First-principles data

PBEsol predicts that ZrO2 in the polar orthorhombic Pca2_1 structure with Mg replacing 3.12% of the cations and O vacancies on 1.56% (compensating) and 1.56% (uncompensated) of the O sites (no applied stress, random alloy modelled by one Zr31MgO62 SQS, single-domain, axis convention: 1 the longest axis, 3 parallel to P on the fluorite-referenced branch) (remark: not checked against measurements) has an elastic stiffness constant C11 of 344 GPa, an elastic stiffness constant C22 of 355 GPa, an elastic stiffness constant C33 of 351 GPa, an elastic stiffness constant C23 of 122 GPa, an elastic stiffness constant C13 of 110 GPa and an elastic stiffness constant C12 of 139 GPa. LDA predicts that polar orthorhombic (Pca21) HfO2 with La on 6.25% of the cation sites and compensating vacancies on 1.56% of the O sites, with the dopants filling adjacent cation planes in turn, normal to the polar phase's b axis (stress-free, Hf30La2O63 cell, single domain, axis 1 the long one and 3 along the polarization as counted from fluorite) (remark: not checked against measurements) has an elastic stiffness constant C11 of 385 GPa, an elastic stiffness constant C22 of 387 GPa, an elastic stiffness constant C33 of 370 GPa, an elastic stiffness constant C23 of 135 GPa, an elastic stiffness constant C13 of 119 GPa and an elastic stiffness constant C12 of 157 GPa. r²SCAN gives wurtzite ZnS with 33.3% Mg on the cation sublattice (unstressed single-domain crystal, disorder represented by a single Zn32Mg16S48 quasirandom cell) (remark: not checked against measurements) an elastic stiffness constant C11 of 112 GPa, an elastic stiffness constant C12 of 56 GPa, an elastic stiffness constant C13 of 45 GPa, an elastic stiffness constant C33 of 126 GPa and an elastic stiffness constant C44 of 25 GPa. HSE06 gives polar orthorhombic (Pca21) ZrO2 with Al on 6.25% of the cation sites and H on 3.12% of the anion sites (stress-free, one quasi-random Zr30Al2O62H2 cell, single domain, axis 1 the long one and 3 along the polarization as counted from fluorite) (remark: not checked against measurements) an elastic stiffness constant C11 of 327 GPa, an elastic stiffness constant C22 of 386 GPa, an elastic stiffness constant C33 of 374 GPa, an elastic stiffness constant C23 of 127 GPa, an elastic stiffness constant C13 of 95 GPa and an elastic stiffness constant C12 of 128 GPa. LDA gives wurtzite ZnO with 8.33% Cd on the cation sublattice ((0001) film, -3% biaxial strain, one Zn44Cd4O48 SQS, single-domain) (remark: not checked against measurements; the gap is narrow, which makes responses unsure) an elastic stiffness constant C11 of 212 GPa, an elastic stiffness constant C12 of 143 GPa, an elastic stiffness constant C13 of 139 GPa, an elastic stiffness constant C33 of 292 GPa and an elastic stiffness constant C44 of 30 GPa. LDA gives cation–anion codoped Pca2₁ ZrO2 (Al on 3.12% of cation sites, H on 1.56% of anion sites) (no applied stress, random alloy modelled by one Zr31AlO63H SQS, single-domain, axis convention: 1 the longest axis, 3 parallel to P on the fluorite-referenced branch) (remark: not checked against measurements) an elastic stiffness constant C11 of 389 GPa, an elastic stiffness constant C22 of 384 GPa, an elastic stiffness constant C33 of 362 GPa, an elastic stiffness constant C23 of 130 GPa, an elastic stiffness constant C13 of 125 GPa and an elastic stiffness constant C12 of 160 GPa. PBEsol gives wz-AlN:Sr,Ge with 25% Sr and 25% Ge as percentages of all cation sites (unstressed single-domain crystal, disorder represented by a single Al24Sr12Ge12N48 quasirandom cell) (remark: not checked against measurements) an elastic stiffness constant C11 of 221 GPa, an elastic stiffness constant C12 of 109 GPa, an elastic stiffness constant C13 of 84 GPa, an elastic stiffness constant C33 of 234 GPa and an elastic stiffness constant C44 of 65 GPa. r²SCAN gives polar orthorhombic (Pca21) HfO2 with Ca on 6.25% of the cation sites and Ta on 12.5% of the cation sites (stress-free, one quasi-random Hf26Ta4Ca2O64 cell, single domain, axis 1 the long one and 3 along the polarization as counted from fluorite) (remark: not checked against measurements; the atoms moved further after the cell was relaxed, which leaves some stress) an elastic stiffness constant C11 of 345 GPa, an elastic stiffness constant C22 of 391 GPa, an elastic stiffness constant C33 of 378 GPa, an elastic stiffness constant C23 of 127 GPa, an elastic stiffness constant C13 of 98 GPa and an elastic stiffness constant C12 of 132 GPa. PBEsol predicts that wurtzite GaN with Ca on 12.5% of the cation sites and Ge on 12.5% of the cation sites (stress-free, one quasi-random Ga36Ca6Ge6N48 cell, single domain) (remark: not checked against measurements) has an elastic stiffness constant C11 of 277 GPa, an elastic stiffness constant C12 of 120 GPa, an elastic stiffness constant C13 of 96 GPa, an elastic stiffness constant C33 of 291 GPa and an elastic stiffness constant C44 of 74 GPa. LDA predicts that cation–anion codoped Pca2₁ Hf0.5Zr0.5O2 (Al on 6.25% of cation sites, H on 3.12% of anion sites) (no applied stress, random alloy modelled by one Hf15Zr15Al2O62H2 SQS, single-domain, axis convention: 1 the longest axis, 3 parallel to P on the fluorite-referenced branch) (remark: not checked against measurements) has an elastic stiffness constant C11 of 381 GPa, an elastic stiffness constant C22 of 392 GPa, an elastic stiffness constant C33 of 386 GPa, an elastic stiffness constant C23 of 137 GPa, an elastic stiffness constant C13 of 127 GPa and an elastic stiffness constant C12 of 155 GPa. PBEsol predicts that polar orthorhombic (Pca21) ZrO2 with Ca on 6.25% of the cation sites and Nb on 12.5% of the cation sites (no applied stress, random alloy modelled by one Zr26Nb4Ca2O64 SQS, single-domain, axis convention: 1 the longest axis, 3 parallel to P on the fluorite-referenced branch) (remark: not checked against measurements) has an elastic stiffness constant C11 of 322 GPa, an elastic stiffness constant C22 of 356 GPa, an elastic stiffness constant C33 of 357 GPa, an elastic stiffness constant C23 of 124 GPa, an elastic stiffness constant C13 of 106 GPa and an elastic stiffness constant C12 of 127 GPa. r²SCAN gives polar orthorhombic (Pca21) ZrO2 with Ga on 9.38% of the cation sites and V on 9.38% of the cation sites (no applied stress, random alloy modelled by one Zr26Ga3V3O64 SQS, single-domain, axis convention: 1 the longest axis, 3 parallel to P on the fluorite-referenced branch) (remark: not checked against measurements; the polar phase is strongly distorted) an elastic stiffness constant C11 of 179 GPa, an elastic stiffness constant C22 of 345 GPa, an elastic stiffness constant C33 of 350 GPa, an elastic stiffness constant C23 of 135 GPa, an elastic stiffness constant C13 of 67 GPa and an elastic stiffness constant C12 of 90 GPa.